Computed values

We ran PBE+D3(BJ) on a nanosheet of HgPBr (Cm) (1 ML) and found that its mean distance to the nearest neighbour is 2.373 Å, its height between the outermost atoms is 2.495 Å and its lattice constant a is 4.420 Å. We ran PBEsol on a (100)-oriented slab of Y3Au2 (ca. 8 Å thick, outermost gold exchanged for platinum) and found that its mean distance to the nearest neighbour is 2.828 Å, its height between the outermost atoms is 6.619 Å and its distance from a replaced site to the nearest atom of the rest of the film is 2.797 Å. We ran PBEsol on the (11-20) surface of CaZn2AsSb (P3m1) (8.5 Å film) and found that its mean distance to the nearest neighbour is 2.607 Å, its distance between the film's outermost nuclei is 7.216 Å and its shortest distance between two atoms is 2.460 Å. When Cu2Al3 (0001) (P-3m1) (film 5.0 angstroms in thickness) is calculated with PBEsol, the mean distance to the nearest neighbour is 2.495 Å, the distance between the film's outermost nuclei is 3.361 Å and the shortest distance between two atoms is 2.482 Å. When the (11-20) surface of VNbC2 (P-6m2) (7.3 Å film) is calculated with PBEsol, the mean distance to the nearest neighbour is 2.020 Å, the distance between the film's outermost nuclei is 5.941 Å and the shortest distance between two atoms is 1.916 Å. When Pt2Ni (0001) (P-3m1) (film 12.9 angstroms in thickness) is calculated with PBEsol, the mean distance to the nearest neighbour is 2.575 Å, the distance between the film's outermost nuclei is 10.56 Å and the shortest distance between two atoms is 2.573 Å. We ran PBE+D3(BJ) on a nanosheet of InPN2 (P3m1) (thickness of 2 layers) and found that its mean distance to the nearest neighbour is 1.811 Å, its height between the outermost atoms is 11.01 Å and its mean spacing of the layers is 7.237 Å. We ran PBE on WCrN2 (110) (I4mm) (film 7.8 angstroms in thickness) (remark: doubtful) and found that its mean distance to the nearest neighbour is 1.930 Å, its distance between the film's outermost nuclei is 6.321 Å and its shortest distance between two atoms is 1.800 Å.